We ran PBE0 on ZnWO4 [P2/c] and found that its formation energy is -1.97 eV per atom. Measurements on it find a formation enthalpy of -293 kcal/mol (298 K).